Calculated properties

A (151)-oriented surface of BaAg$_2$P$_4$ in Fddd was studied in r2SCAN+rVV10, where its work function equals 4.23 eV.
HgCdTe$_2$ in P2$_1$3 was studied in DFT (r2SCAN), where its density equals 7.36 g/cm³, its energy above competing phases equals 74 meV/atom and its cohesive energy equals 1.83 eV/atom.
Within r2SCAN+rVV10, a (100)-oriented surface of Mg$_3$HgCd$_2$Sb$_{12}$ in C2 is found to have a surface energy of 0.53 J/m2.
Within GW (G0W0 from r2SCAN), Li$_4$Al$_3$NbO$_8$ in R3m (start: r²SCAN) is found to have a calculated band gap of 3.20 eV.
CaHf$_6$TiCo$_6$PtSb$_7$As in R3m was studied in hybrid DFT (HSE06) (remark: k-mesh untested), where its lattice thermal conductivity along a at 300 K by the Boltzmann equation in HSE06 equals 7.25 W/(m K), its lattice thermal conductivity along b at 300 K by the Boltzmann equation in HSE06 equals 7.25 W/(m K), its lattice thermal conductivity along c at 300 K by the Boltzmann equation in HSE06 equals 1.33 W/(m K), its mean lattice thermal conductivity with one isotope of each element at 300 K by the Boltzmann equation in HSE06 equals 5.32 W/(m K) and its lattice thermal conductivity in its best direction at 300 K by the Boltzmann equation in HSE06 equals 7.25 W/(m K).
Within r2SCAN+rVV10, Bi$_2$Hg$_3$TaF$_{12}$ in P-1 is found to have a net magnetic moment of 0.00 μB/atom.
Within DFT (r2SCAN), SrO$_2$ (strontium peroxide) in I4/mmm is found to have a density of 4.76 g/cm³, an energy above competing phases of 9 meV/atom and a cohesive energy of 4.58 eV/atom. Experiment gives it a density of 4.78 g/cm³ (tetragonal, 298 K).
Within r2SCAN+DMFT at 600 K with U = 4 eV and a fixed double counting, CoGa2 in P4/mmm (u: 4.0, double counting: fixed, kelvin: 600, wavelength: 555) is found to have a paramagnet's gap in DMFT's optics of 0.0 eV, a reflectance at 555 nm by DMFT of 37 %, an absorption coefficient at 555 nm by DMFT of 37.1 per μm, a weight of the conductivity under 0.5 eV by DMFT, as a share of the bands' of 93 %, a solar absorptance of a metal's flat surface by DMFT of 49 % and a daylight transmittance of a metal's 10 nm film by DMFT of 41 %.
Ca$_3$Sc$_4$O$_8$ in P4$_3$32 was studied in DFT (r2SCAN), where its shear modulus equals 90 GPa and its Young's modulus equals 222 GPa.
Within DFT (r2SCAN), Ba$_2$Pt$_5$Hg in P2/m is found to have a volume of 25.4 Å³/atom.
Within DD-r2SCANH with spin-orbit coupling, Zn4PdO5 in P2/m is found to have an excess of the least direct gap over the band gap by DD-r2SCANH of 0.17 eV.
A (110)-oriented surface of Ba$_4$GaAl$_5$WO$_{16}$ in I-4m2 was studied in DFT (r2SCAN) (remark: may be polar), where its surface energy equals 1.18 J/m2.
Within Boltzmann equation in the hybrid HSE06, with Bi's mass set to 139, Bi2Ti2O7 in P21 (temperature: 300, mass of: Bi, mass: 139.0) is found to have a mean lattice thermal conductivity at 300 K by the Boltzmann equation in HSE06, with one element's mass changed of 1.44 W/(m K), a lattice thermal conductivity in its best direction at 300 K by the Boltzmann equation in HSE06, with one element's mass changed of 1.90 W/(m K), a lattice thermal conductivity in its worst direction at 300 K by the Boltzmann equation in HSE06, with one element's mass changed of 1.17 W/(m K), a ratio of the best direction's lattice thermal conductivity to the worst's at 300 K by the Boltzmann equation in HSE06, with one element's mass changed of 1.62, a mean lattice thermal conductivity with one isotope of each element at 300 K by the Boltzmann equation in HSE06, with one element's mass changed of 1.44 W/(m K) and a mean width of the phonons, as a share of their frequency, at 300 K by the Boltzmann equation in HSE06, with one element's mass changed of 6.34 %.
Within DFT (r2SCAN), Ti$_4$Mo$_3$ in R-3 is found to have a bulk modulus of 167 GPa.
Ag$_2$CdO$_4$ in I4$_1$/amd was studied in DFT (r2SCAN), where its calculated least direct gap equals 1.11 eV.
Ag$_5$(PO$_4$)Se in P4/nmm was studied in r2SCAN+rVV10, where its formation energy equals -0.98 eV/atom.
Within DFT (r2SCAN), a (100)-oriented surface of NiPd$_3$O$_8$ in P4$_3$32 (non-spin-polarized) is found to have an ionization energy of 6.41 eV.
Au$_2$InAlTe$_4$ in I222 (temperature: 300) was studied in derived from AMSET without the carriers' screening of phonons (r2SCAN's bands fitted to HSE06's, with spin-orbit coupling), and from the phonons' Boltzmann equation (r2SCAN+rVV10), where its peak figure of merit with holes at 600 K for the lattice scaled from 300 K equals 0.84.
Within r2SCAN with the coupling to phonons, ScMgTiB6 in P6/mmm is found to have a Sommerfeld coefficient γ in r2SCAN of 6.00 mJ/(mol K²).
Within DFT (r2SCAN), Si$_3$As$_4$ in P2$_1$/m is found to have a volume of 34.0 Å³/atom.
Within DFT (r2SCAN), MnNiAs in P4/nmm is found to have a bulk modulus of 111 GPa.
rock-salt rubidium hydride in Fm-3m was studied in r2SCAN with independent particles and HSE06's gap, where absorption reaches 1 per μm, where its photon energy at which absorption reaches 1 per μm equals 3.91 eV.
Within DFT (r2SCAN), a (011)-oriented surface of La$_2$Pd$_3$Si$_5$ in Ibam is found to have a surface energy of 1.33 J/m2.
Within Boltzmann equation in r2SCAN+rVV10, with Ba's mass set to 300, Ba$_4$GeSb$_4$ in P-43n (temperature: 300, mass of: Ba, mass: 300.0) is found to have a share of the lattice thermal conductivity that is tunnelling between modes at 300 K by the Boltzmann equation in r2SCAN, with one element's mass changed of 17.71 %, a share of the heat-carrying phonons' scattering that is by four-phonon collisions at 300 K by the Boltzmann equation in r2SCAN, with one element's mass changed of 3.9 %, a free path beyond which half of the heat is carried at 300 K by the Boltzmann equation in r2SCAN, with one element's mass changed of 84.4 nm, a lattice thermal conductivity along a at 300 K by the Boltzmann equation in r2SCAN, with one element's mass changed of 1.22 W/(m K), a lattice thermal conductivity along b at 300 K by the Boltzmann equation in r2SCAN, with one element's mass changed of 1.22 W/(m K) and a lattice thermal conductivity along c at 300 K by the Boltzmann equation in r2SCAN, with one element's mass changed of 1.22 W/(m K).